Computed values

According to r2SCAN+rVV10//rev-vdW-DF2, the elementary step cyclo[C(CHC)CHCCHCHCH]* → cyclo[C(CHC)CCCHCHCH]* + H* on the Ru(0001) surface (remark: not checked against measurements) has a reaction energy with each species adsorbed separately of 0.25 eV.
According to rev-vdW-DF2//r2SCAN+rVV10, the etch step HCl(g) → Cl (on 3 Ta) + H (on 3 Ta) (HCl breaking its H-Cl bond) on clean Ta(110) surface (1.23 nm² cell) (remark: not checked against measurements) has a reaction energy referenced to the separated reactants of -3.42 eV.
At the r2SCAN on HSE06 geometries level, copper substituting for silicon (CuSi) in zinc-blende Si0.5Ge0.5 (F-43m) (an ordered alloy, charge 0, spin 1/2, about Cs symmetry, nucleus: Ge with 1 Cu at 2.33 Å and 3 Si at 2.38 to 2.41 Å, 3.85 Å from the atom with the most spin) (remark: not the lowest state that a search found; not HSE06's ground state; probably depends on the cell's size; a mean over unlike nuclei or directions; sensitive to the k-mesh; rough, as it's sensitive to the k-mesh; the isotropic part lacks core polarization) shows an isotropic component of the germanium-73 hyperfine tensor of -22.0 MHz and a ⁷³Ge axial hyperfine parameter b (defined by A∥ = a + 2b) of -3.91 MHz.
At the HISS level, Tc on the Ga site in wurtzite gallium(III) nitride (#186) (total spin moment of 2 μB in the +2 charge state and 1 μB in the +1 charge state) (remark: such values missed their lab check) shows a vertical transition energy for radiative electron capture, initial charge state +2 of 1.78 eV, an E_abs for electron photoemission to the conduction band from q = +1 (vertical) of 2.98 eV, a vertical PL energy, valence band hole captured by the defect at q = +1 of 1.08 eV and a Franck-Condon photoionization energy for hole release from charge +2 of 2.27 eV.
At the HSE06 level, As on Si's site next to Pt on Si's site in diamond cubic Si (Fd-3m) (charge 0, spin 1/2, about Cs symmetry) shows a combined contribution of all arsenic atoms to the net spin magnetisation of 0.01 electrons, a combined contribution of all platinum atoms to the net spin magnetisation of 0.24 electrons and a combined contribution of all silicon atoms to the net spin magnetisation of 0.74 electrons.
According to harmonic transition-state theory on rev-vdW-DF2, the surface reaction BH2Br_ads → BH2_ads + Br_ads on single-crystal Mo(321) (remark: this method missed its lab check on barriers) has a log10(k_f/s⁻¹) at 200 °C of 12.7, a log10(k_f/s⁻¹) at 300 °C of 12.7, a log10(k_f/s⁻¹) at 400 °C of 12.7, a log10 of the reverse reaction rate per site in s⁻¹ at unit coverages and 300 °C of -0.9 and a log10 of the reactive sticking coefficient at 300 °C of 0.0.
According to PW6B95-D3(BJ)//ωB97X-D3(BJ), the reactant complex of the gas-phase ligand exchange Ir(acac)(CO)2 + AlH3 → IrH(CO)2 + AlH2(acac) (singlet; acac: acetylacetonate) (remark: not checked against measurements) has an enthalpy relative to the separated reactants at 298 K of -70.9 kJ/mol.
According to r2SCAN on r2SCAN+rVV10 geometries, an O atom (in ClMoO2; bonded to Mo) of the adsorbed product of the step MoO2Cl2 → MoO2Cl* + Cl* on clean Ge(100)-p(2×2) surface with asymmetric dimers (coverage 0.78 per nm²) (remark: the product may have lower forms; less sure, as electrons probably drifted into a level that the hole pulls down) has a Bader charge on core-ionised O, counting the hole's positive charge of -0.57 e and a gain in QTAIM electron population of the adsorbate due to the core hole (exaggerates the charge transfer) of 0.62.
At the rev-vdW-DF2 on r2SCAN+rVV10 geometries level, one Zn atom on free-standing graphene with a divacancy rebuilt as three pentagons and three heptagons (remark: the same calculation in r2SCAN+rVV10 missed its lab check) shows an E_b at the lowest-energy site, relative to the free atom (positive = bound) of 0.13 eV, a transition-state energy for penetration relative to the free atom of 5.16 eV, a lowest-energy-site energy with respect to an adatom on the pristine monolayer of 0.00 eV and a relative energy of the pass-through transition state (zero: adatom on pristine sheet) of 5.29 eV.
At the PBE0-D3(BJ) level, the gas-phase reaction RuCpEt(CO)2 → RuEt(CO)2 + Cp (remark: not checked against measurements) shows a bond dissociation energy at 298 K (as an enthalpy) of 359.1 kJ/mol and a reaction entropy at a temperature of 298 K and a pressure of 1 bar of 209 J/(mol K).
According to r2SCAN+rVV10, Mg-substituted wurtzite AlN, 12.5% on cation sites, with 4.17% of N sites vacant to compensate (stress-free, one quasi-random Al42Mg6N46 cell) (remark: this method missed its lab check) has an in-plane optical dielectric constant (perpendicular to c) of 4.44 and an ε_∞ parallel to c of 4.71.
According to ωB97M-V//PBE0-D3(BJ), the gas-phase reaction SiH3OH → SiHOH + H2 (remark: not checked against measurements) has a Δ_rH(298 K) of 179.7 kJ/mol.